DFT results

| crystal | space group | method | result |
|---|---|---|---|
| CuSc₂O₄ | P2₁/c | r2SCAN | largest site-resolved magnetic moment 0.65 μB; magnetic polarization J 0.00 T; magnetic energy difference ΔE = E_other − E_FM (lowest-energy other order) -1 meV per magnetic atom |
| keutschite (AgCu₂AsS₄) | - | HSE06 | elastic modulus (E) 67 GPa; elastic shear modulus 25 GPa; bulk modulus of elasticity 67 GPa |
| Ba2Fe3O7 | R3m | HSE06 | V/N 19 Å3/atom |
| BeCoS2 | R3m | r2SCAN | bulk modulus B 81 GPa |
| Mn₃Al(112̄1) slab | P6₃/mmc | r2SCAN | workfunction 4.2 eV |
| Ti₂Co₂H | Cmce | a learned potential, at 300 K with vibrations, on a structure that the potential relaxed and DFT didn't | mean atomic volume at room temperature from a machine-learned force field with lattice vibrations 11.08 Å3/atom |
| TiTeF₈ | Pbca | r2SCAN+rVV10 | magnetization M 0.0 μB per atom |
| Na₂Mn₂S₃ | C2/c | HSE06 | calculated direct band gap 3.53 eV |